First-principles data

When selenium substituting for bromine (Se_Br) in ordered Hf₀.₅Ti₀.₅Br₃ (space group P-31m) (16.7% Se doping) is calculated with LDA, the density of states within about 0.4 eV of the Fermi level is 0.337 states/eV per atom, the net spin moment of the cell is 0.000 μB and the largest spin moment on one atom is 0.000 μB.
We ran PBEsol on platinum substituting for ruthenium (Pt_Ru) (4-fold site) in Ru₆MgAs₄ (space group P-6m2) (1 of 18 replaced) and found that its density of states within about 0.4 eV of the Fermi level is 0.585 states/eV per atom.
When ZrTi6N7 (space group I4/mmm) is calculated with BEEF-vdW, the density of states within about 0.4 eV of the Fermi level is 0.450 states/eV per atom.
We ran LDA on PtNiSi₄ (space group P4/mmm) and found that its density of states within about 0.4 eV of the Fermi level is 0.298 states/eV per atom.